PET-OMat-S+D3(BJ) (machine-learned potential) gives Hf5SSe9 (Cm) a bulk modulus of 40 GPa.
PET-OMat-S (machine-learned potential) predicts that Y5P4Sb (R-3m) has a bulk modulus of 77 GPa.
GGA-PBEsol predicts that MgFe4Rh5 intermetallic (P4/mmm) has a bulk modulus of 193 GPa.
DFT-LDA gives the strontium zinc fluoride SrZn2F6 (C2/m) a bulk modulus of 67 GPa.
r²SCAN gives Cu4InSn2Bi intermetallic (Pmm2) a bulk modulus of 85 GPa.
MACE-MPA-0 (machine-learned potential) gives BaSrZrMnO6 (F-43m) (remark: not the ground state) a bulk modulus of 141 GPa.
MACE-MPA-0+D3(BJ) (machine-learned potential) predicts that the magnesium aluminum gallium sulfide Mg2AlGaS5 (C2/m) has a bulk modulus of 51 GPa.
PET-OMat-S (machine-learned potential) gives Li4Ba2Cd4Si3Ge (Cm) a bulk modulus of 39 GPa.
MACE-MPA-0 (machine-learned potential) predicts that CrFeCo2 intermetallic (I-4m2) has a bulk modulus of 170 GPa.
SevenNet-l3i5 (machine-learned potential) predicts that Nb6NiCu intermetallic (I4/mmm) (remark: doubtful: it relaxed to a cell whose proportions differ from the given one's by over 8%) has a bulk modulus of 180 GPa.
MACE-MPA-0 (machine-learned potential) predicts that the strontium calcium antimonide SrCaSb (I4/mmm) has a bulk modulus of 34 GPa.
GGA-PBEsol predicts that the silver copper indium telluride AgCuIn2Te4 (I-42m) has a bulk modulus of 48 GPa.